| compound | case | functional | remark | result |
|---|---|---|---|---|
| clean W(110) surface | bis(cyclopentadienyl)dihydridomolybdenum adsorbed on a full inhibitor layer of bis(dimethylamino)dimethylsilane (bound by SiMe2(NMe2)2 → SiC4H12N* + C2H6N*; 1.3 per nm²), less one molecule per cell,, surface cell area 1.48 nm², p = 10 Pa | transition-state theory on optB88-vdW//r2SCAN+rVV10 | not checked against measurements; with estimated vibrations | log10 of the equilibrium fractional coverage by the intact molecule, ignoring reactions (250 °C) 0.0 |
| OH-terminated amorphous SiO2 (4.1 OH nm⁻²) | trimethylindium adsorbed on a full inhibitor layer of (dimethylamino)trimethylsilane (bound by SiMe3(NMe2) + H* → SiC3H9* + C2H7N; 2.8 per nm²), surface cell area 1.45 nm², p = 10 Pa | transition-state theory on rev-vdW-DF2//r2SCAN+rVV10 | not checked against measurements; one patch of a glass that a learned potential made; the slab has a lower form; with estimated vibrations | log10 of the equilibrium fractional coverage by the intact molecule, ignoring reactions (250 °C) -9.0 |
| model native oxide of W: a-WO3, 4.1 OH nm⁻² | MoCl5 adsorbed on a full inhibitor layer of (dimethylamino)trimethylsilane (bound by SiMe3(NMe2) + H* → SiC3H9* + C2H7N; 2.7 per nm²), less one molecule per cell,, surface cell area 1.46 nm², p = 10 Pa | transition-state theory on r2SCAN+rVV10 | not checked against measurements; one patch of a glass that a learned potential made; with estimated vibrations | log10 of the equilibrium fractional coverage by the intact molecule, ignoring reactions (400 °C) -7.3 |
| amorphous Si3N4 surface with 4.3 NH2 nm⁻² and 4.3 NH nm⁻² | MoO2Cl2 adsorbed on a full inhibitor layer of pinacolborane (bound by HBpin + H* → BC6H12O2* + H2; 1.7 per nm²), less one molecule per cell,, surface cell area 1.16 nm², p = 10 Pa | transition-state theory on optB88-vdW//r2SCAN+rVV10 | not checked against measurements; one patch of a glass that a learned potential made; the slab has a lower form; with estimated vibrations | log10 of the equilibrium fractional coverage by the intact molecule, ignoring reactions (400 °C) -1.9 |
| clean Ru(0001) surface | tetrakis(ethylmethylamido)hafnium adsorbed on a full inhibitor layer of pyridine (bound by pyridine → pyridine*; 2.5 per nm²), surface cell area 1.57 nm², p = 10 Pa | transition-state theory on r2SCAN+rVV10 | not checked against measurements; the inhibitors move aside, over an unknown barrier; with estimated vibrations | log10 of the equilibrium fractional coverage by the intact molecule, ignoring reactions (250 °C) -14.5 |
| clean Mo(110) surface | Mo(C6H6)2 adsorbed on a full inhibitor layer of acetic acid (bound by AcOH → C2H3O* + O* + ½ H2; 3.9 per nm²), surface cell area 1.54 nm², p = 10 Pa | transition-state theory on optB88-vdW//r2SCAN+rVV10 | not checked against measurements; a structure isn't fully relaxed; with estimated vibrations | log10 of the equilibrium fractional coverage by the intact molecule, ignoring reactions (250 °C) -0.7 |
| OH-terminated amorphous HfO2 (6.7 OH nm⁻²) | tetrakis(ethylmethylamido)hafnium adsorbed on a full inhibitor layer of bis(dimethylamino)dimethylsilane (bound by SiMe2(NMe2)2 + H* → SiC4H12N* + C2H7N; 1.7 per nm²), less one molecule per cell,, surface cell area 1.19 nm², p = 10 Pa | transition-state theory on ωB97M-V//r2SCAN+rVV10 | not checked against measurements; crowded by its periodic images; one patch of a glass that a learned potential made; with estimated vibrations | log10 of the equilibrium fractional coverage by the intact molecule, ignoring reactions (250 °C) -1.7 |
| TiN(111) surface with a full O monolayer at bulk-continuation N sites, one in three O present as O-H | trimethylaluminium adsorbed, surface cell area 0.93 nm², p = 10 Pa | transition-state theory on optB88-vdW//r2SCAN+rVV10 | not checked against measurements | log10 of the equilibrium fractional coverage by the intact molecule, ignoring reactions (250 °C) -0.5 |
| clean Cu(111) surface | MoO2Cl2 adsorbed, surface cell area 0.88 nm², p = 10 Pa | transition-state theory on rev-vdW-DF2//r2SCAN+rVV10 | this method missed its lab check on desorption | log10 of the equilibrium fractional coverage by the intact molecule, ignoring reactions (250 °C) -5.0 |
| OH-terminated amorphous Al2O3 (7.2 OH nm⁻²) | dicarbonyl(methylcyclopentadienyl)(nitrosyl)molybdenum adsorbed on a full inhibitor layer of (dimethylamino)trimethylsilane (bound by SiMe3(NMe2) + H* → SiC3H9* + C2H7N; 2.7 per nm²), surface cell area 1.11 nm², p = 10 Pa | transition-state theory on rev-vdW-DF2//r2SCAN+rVV10 | not checked against measurements; one patch of a glass that a learned potential made; the slab has a lower form; with estimated vibrations | log10 of the equilibrium fractional coverage by the intact molecule, ignoring reactions (250 °C) -8.6 |
| clean Pt(111) surface | MoOF4 adsorbed, surface cell area 1.07 nm², p = 10 Pa | transition-state theory on rev-vdW-DF2//r2SCAN+rVV10 | this method missed its lab check on desorption; its electronic state is in doubt | log10 of the equilibrium fractional coverage by the intact molecule, ignoring reactions (250 °C) -9.0 |
| amorphous MoO3 slab with a surface OH density of 4.1 per nm², modeling the native oxide on molybdenum | HfCl4 adsorbed on a full inhibitor layer of 3-hexyne (bound by hexyne + H* → C6H11*; 2.7 per nm²), surface cell area 1.46 nm², p = 10 Pa | transition-state theory on r2SCAN+rVV10 | not checked against measurements; one patch of a glass that a learned potential made; with estimated vibrations | log10 of the equilibrium fractional coverage by the intact molecule, ignoring reactions (250 °C) -4.2 |
| OH-terminated amorphous TiO2 (4.1 OH nm⁻²) | HfCl4 adsorbed on a full inhibitor layer of butylphosphonic acid (bound by BuPO3H2 + OH* → PC4H10O3* + H2O; 3.4 per nm²), surface cell area 1.46 nm², p = 10 Pa | transition-state theory on optB88-vdW//r2SCAN+rVV10 | not checked against measurements; one patch of a glass that a learned potential made; with estimated vibrations | log10 of the equilibrium fractional coverage by the intact molecule, ignoring reactions (250 °C) 0.0 |